compound	symmetry	case	method	nearest-neighbor distance of Zr at the dislocation core [angstrom]	Loewdin partial charge of the zirconium atom at the dislocation core [e]	distance r from the core center, most stable site [angstrom]	percentage excess in Voronoi volume at its preferred site in the pristine core [%]
aluminum	Fm-3m	substitutional Zr on the Al site at the 1/2⟨110⟩ 60° dislocation, b = 1/2⟨110⟩, line direction ⟨110⟩, slip plane (111), defect spacing of 8.5 Å along the line	GGA-PBEsol	2.79	0.18	2.8	8.2